Calculated properties

Q: What does DFT (r2SCAN) give for the (110) surface of TaNb2O6 (P42/mnm)?
A: The work function is 4.15 eV.

Q: What does r²SCAN+rVV10 give for As1 S1 Sc2 (R-3m)?
A: The ΔE_f is -1.90 eV/atom.

Q: What does DFT (r2SCAN) give for Be4 Cd1 Te5 (I-4m2)?
A: The minimum anti-site pair energy is 0.15 eV.

Task: estimate the HSE06, as a correction to r²SCAN result for the (100) surface plane of Ca2 Ge1 O4 (Pnma) (against: SiC).
Answer: HSE06 depth of the valence band maximum below the vacuum level 5.63 eV and electron affinity (EA) from the HSE06 hybrid functional 0.17 eV

Q: What does r²SCAN+rVV10 give for BiSc8S4 (I4/m)?
A: The bulk modulus K is 84 GPa.

Q: What does DFT (r2SCAN) give for the (001) surface plane of Ge1 Se1 Th1 (I4/mmm)?
A: The work function is 4.42 eV.

Q: What does DFT (r2SCAN) give for Ge15 Hf24 V1 (Imm2)?
A: The modulus of rigidity is 88 GPa and the modulus of elasticity is 219 GPa.

Q: What does DFT (r2SCAN) give for Ba1 O4 Sn3 (P-62c)?
A: The weighted surface energy γ̄ (Wulff shape) is 0.46 J m⁻², the Wulff shape flatness is 1, the elongation of the crystal's equilibrium form is 1.62, the sphericity of the Wulff shape is 0.88 and the E_f of a 5 nm nanoparticle is -1.780 eV/atom.

Task: estimate the the study of adsorption in HSE06+D4 (starting from r²SCAN's structures) result for the (001) surface of K2NpO4 (I4/mmm).
Answer: HSE06+D4 adsorption energy of hydrogen -0.17 eV

Q: What does DFT (r2SCAN) give for the (110) surface plane of Al1 Cr1 Fe2 (Fm-3m)?
A: The γ_surf is 2.20 J m⁻².

Task: estimate the G0W0 from r²SCAN (with r²SCAN's spin-orbit coupling added) result for Ca2 Ga1 N4 P1 (Pmn21).
Answer: calculated G0W0+SOC direct band gap 2.94 eV and lowest direct bandgap relative to the fundamental bandgap (one-shot GW with spin-orbit interaction) 0.00 eV

Task: estimate the DFT (r2SCAN) result for Pu1 Si2 (P6/mmm).
Answer: modulus of rigidity 66 GPa and modulus of elasticity 163 GPa

Q: What does DFT (r2SCAN) give for a neutral calcium vacancy (VCa) in Ca3 Pt1 Sr1 (Cmmm) (Ca-rich)?
A: The energy of formation is 0.64 eV.

Q: What does DFT (r2SCAN) give for Ba3 Ni1 O9 Ta2 (P-3m1)?
A: The elongation of the crystal's equilibrium form is 1, the Wulff shape flatness is 1.178, the dominant facet family's share of the equilibrium crystal shape (ECS) area is 44 %, the weighted surface energy γ̄ (Wulff shape) is 1.12 J m⁻², the E_f of a 5 nm nanoparticle is -2.934 eV/atom and the sphericity of the Wulff shape is 0.95.

Task: estimate the DFT (r2SCAN) result for WAl2 (P6422).
Answer: magnetic moment 0.00 μB per atom

Task: estimate the hybrid DFT (HSE06) result for B1 Ga7 N8 (Cm).
Answer: V/N 10.6 A^3/atom